Formula & Space group & System & Functional & Remark & Result \\
\hline
lithium metatantalate & #161 & LiNbO$_3$ structure, under uniaxial tensile stress along [10$\bar{1}$1] & HSE06 on r²SCAN geometries & past the first instability in r2SCAN; on a coarse k-mesh that may miss the band edges & E$_g$ at the highest stress reached with r2SCAN 5.32 eV \\
MgO & Fm-3m & C on O's site & DD-RSH-CAM & the carriers may be the host's own; a charge may not be stable; a further charge may be stable & upper limit of the stable charge-state range 6 e \\
Al_5 on clean monoclinic HfO$_2$($\bar{1}$11) & - & minimum-energy configuration found, non-reacted with the surface & rev-vdW-DF2 & the same calculation in r2SCAN+rVV10 missed its lab check; rests on an intact structure that is metastable against reacting with the surface & E$_b$/n relative to isolated adatoms (positive = attractive) 0.49 eV; detachment energy of one atom to an isolated adatom 0.69 eV \\
gaseous GeH(OH)2 & - & name: hydridodihydroxogermanium & r²SCAN-D4//ωB97X-D3(BJ) & not checked against measurements & first vertical ionization energy 8.59 eV; adiabatic ionization energy (AIE) 7.57 eV; EA_vert 0.97 eV; adiabatic electron affinity 1.80 eV; anion vertical electron detachment energy (VEDE) 2.44 eV \\
gas-phase dissociation Fe(C4H6)(CO) → Fe(CO) + 1,3-C4H6 & - & ligand: butadiene & B2GP-PLYP-D3(BJ)//ωB97X-D3(BJ) & not checked against measurements; a ground state's spin is unsure & bond dissociation energy (BDE) at 0 K 2.28 eV \\
Au adatom on Au-terminated fluorite AuAl2(100) & - & unreconstructed surface, lowest-energy termination & r²SCAN + transition-state theory with r²SCAN vibrations & this method missed its lab check on pure metals' adatoms; its lowest form is Al vacancy plus Al adatom plus Au adatom; this ideal face wouldn't be stable in equilibrium & log10 of the defect diffusion coefficient in cm²/s at 300 °C -12.5 \\
HN(CH$_3$)$_2$ on Mo(111) & - & - & RPBE//rev-vdW-DF2 & the same calculation in rev-vdW-DF2 missed its lab check on binding energies & adsorption Gibbs free energy ΔG$_{ads}$(T, p) at T = 200 °C and p = 10 Pa, harmonic approximation 0.61 eV; adsorption Gibbs free energy ΔG$_{ads}$(T, p) at T = 300 °C and p = 10 Pa, harmonic approximation 0.85 eV; adsorption Gibbs free energy ΔG$_{ads}$(T, p) at T = 400 °C and p = 10 Pa, harmonic approximation 1.09 eV \\
oxidative addition reaction RhCl(PF3)2 + H2O → RhH(OH)Cl(PF3)2 in the gas phase & - & - & CCSD(T)//ωB97X-D3(BJ) & the same calculation in ωB97M-V missed its lab check on transition metals' reaction enthalpies; a species has a lower, rearranged form & ΔH$_r$(T = 298 K) 20.7 kJ/mol \\
a single In adatom on graphene & - & - & rev-vdW-DF2 & the same calculation in r2SCAN+rVV10 missed its lab check on metal adatoms & adsorption energy relative to the free atom (negative = bound) -0.900 eV \\
SiCl$_2$CH$_2$CHCH$_2$* → CH$_2$CHCH$_2$* + SiCl$_2$* over the Si-terminated (011) facet of RhSi (MnP-type structure, b < a < c) & - & - & RPBE//rev-vdW-DF2 & not checked against measurements & ΔE$_{rxn}$ (species adsorbed separately) -0.40 eV \\
H-loss channel forming MoOCl⁻ in DEA to gaseous Mo(O)HCl & - & - & r²SCAN-D4//ωB97X-D3(BJ) & not checked against measurements; a ground state's spin is unsure & thermodynamic energy threshold E$_{thr}$ at 0 K 1.61 eV \\
amorphous Ga-Zn-O with Ga:Zn = 1:2 & - & Ga atom (bonded to 4 O at 1.80 to 1.90 Å), defect-free, melt-quenched sample 2 & r²SCAN with semicore states & such values missed their lab check; a learned potential made the glass; the sign means little, as η is near 1 & ⁷¹Ga quadrupole coupling constant (C_Q) 15.3 MHz \\
otherwise H-covered Ge(001)-2×1, with its top layer of Si & - & band of the bend of SiH bonded to Cl and two Ge (mixed with the wag of SiH2 bonded to two Ge; the lower in wavenumber of 2 such; one mode per cell) at the reacting site before the step Cl* + H* → HCl(g) (with both atoms from the first of two neighbouring top atoms that aren't dimerised (SiH-Cl and SiH-H); each site atom also has an outer H), cell covering 2.6 square nanometres & r²SCAN+rVV10 & - & harmonic frequency 660 1/cm; ν̃_harm with H replaced by ²H 493 1/cm \\
F adsorbed on clean Al(100), coverage 12.6 nm⁻² & - & simulation cell with a 1.27 nm² cross-section parallel to the surface & r²SCAN+rVV10 & a rebuilt layer, which a real surface needn't reach; from a provisional projection & average ICOHP of the F-Al bonds for added F coordinated to 2 Al -4.84 eV; mean ICOBI per F–Al bond, added F with 2 Al neighbors 0.36 \\
bare Ir(111) surface & - & surface Ir atom (bonded to 9 Ir, and to N of the adsorbate; 0.1 Å above the adsorbate-free surface's top heavy atom; one of 2 alike) beside reacted SiH(NMe2)3 (split into C6H18N3Si (on Ir) and H (on Ir)), coverage 0.98 × 10¹⁴ cm⁻² & r²SCAN ΔSCF on r²SCAN+rVV10 geometries & its lab check passed, but had no case like this; other products may be lower & Fermi-referenced Ir 4f7/2 XPS binding energy calibrated to a single measured peak 60.68 eV; XPS chemical shift of Ir 4f7/2 from the substrate component -0.12 eV; initial-state component of the Ir 4f7/2 binding energy shift with respect to the substrate line -0.22 eV; final-state contribution to the Ir 4f7/2 core-level shift relative to the substrate peak 0.10 eV \\
an O vacancy near the interface of HfO2 on Si(001) & - & 0.3 Å into the amorphous HfO2 from interface 1, the upper (001) face of Si against HfO2, total charge 0, reaction: among the atoms of the O vacancy + H2, a step that breaks Si-H, Si-H and O-Hf and forms Si-H and Si-H & HISS & one path at one site in one model; not checked against measurements & reaction energy (negative = exothermic) 0.29 eV \\
amorphous InGaZnO$_4$ with a low mass density of 5.24 g cm⁻³ & - & O atom (bonded to 1 Ga and 3 Zn; to 1 Ga and 2 Zn without the defect; 2.87 Å from the defect) at an O vacancy holding one H (charge +1; as H on metal; the missing O was bonded to 1 In, 2 Ga and 1 Zn; nearest metals Ga at 2.0 Å, Ga at 2.0 Å, Zn at 2.1 Å, In at 2.4 Å and Zn at 3.7 Å) & HSE06 on r²SCAN geometries & such values missed their lab check; a learned potential made the glass; the structure isn't a minimum in HSE06 & electric quadrupole coupling constant C_Q of the O-17 nucleus -2.64 MHz \\
amorphous In-Ga-Zn oxide (In:Ga:Zn = 5:1:3) & - & O atom (bonded to 1 In and 3 Zn; 2.66 Å from the defect) at interstitial H (charge +1; as a hydroxyl; nearest metals Zn at 2.3 Å, In at 2.6 Å, In at 2.7 Å, In at 2.7 Å and Zn at 3.0 Å) & r2SCAN & not checked against measurements; a learned potential made the glass; without the cell's charged background, about 0.2 eV higher per unit of positive charge; with the core hole its sign may differ & initial-state ΔBE(O 1s) vs. the O mean in the defect-free film 0.17 eV; defect-induced initial-state shift in the O 1s binding energy of the same atom 0.06 eV \\
reaction [Cu(NH$_3$)(H$_2$O)$_2$]⁺ ⇌ [Cu(NH$_3$)(OH)] + H$_2$O + H⁺ in aqueous solution & - & - & r²SCAN-D4/SMD//B3LYP-D4 with 12 explicit outer waters & the same calculation in ωB97M-V/SMD missed its lab check; the method's mean absolute error on like measurements is 2.6 log units & −log K$_a$ at 25 °C 4.1 \\
O in place of one Ti atom 4.2 Å below the TiN(100) surface & - & off-site relaxation of O & rev-vdW-DF2 & this method missed its lab check on pure metals; run without spin, though it may be magnetic & substitution energy of O for Ti (O referenced to gas-phase H$_2$O minus H$_2$, Ti to solid Ti) 6.75 eV \\
β-trisilicon tetranitride & - & point defect Y$_\text{Si}$, global-minimum configuration found for each charge state & HSE06 & the supercell may bias an open shell's anisotropy; a charge isn't stable at this strain; not checked against measurements & (+1/0) charge transition level above the VBM at -2% biaxial strain in the (001) plane 0.587 eV \\
V_O + N near the interface of a-Al$_2$O$_3$ on a-InGaZn$_4$O$_7$ & - & z = 6.4 Å into amorphous InGaZn$_4$O$_7$, with z = 0 at interface 1 & HSE06 & one site in one model; a lower structure may be missing; includes a wider rearrangement of the stack; not checked against measurements & E$_b$(N) at constant q = +2 (vs. free N atom, E$_b$ > 0 means bound) 2.62 eV; detachment energy of nitrogen as a free atom when the Fermi level lies at the valence band edge of amorphous InGaZn$_4$O$_7$ 3.82 eV; energy released on binding a free N atom, with the Fermi level at mid-gap of amorphous InGaZn$_4$O$_7$ 2.62 eV \\
zinc-blende gallium(III) phosphide & - & point defect Fe$_\text{Ga}$ & HSE06 & this method missed its lab check on levels & ZPL position for electron capture by a center of charge 0 1.58 eV; Franck–Condon shift for electron capture at charge 0 0.11 eV; luminescence peak if a centre of charge 0 captures an electron radiatively 1.46 eV; emission FWHM at 300 K for electron capture in charge state 0 0.18 eV \\
alpha-quartz germanium oxide & - & point defect Ti$_\text{Ge}$ & HSE06 & this charge state isn't settled & d$_{min}$(Ti–O), q = +4 1.72 angstrom; Ti dopant offset from the lattice site at q = +4 2.02 angstrom; d$_{min}$(Ti–O), q = 0 1.79 angstrom; Ti dopant offset from the lattice site at q = 0 0.06 angstrom \\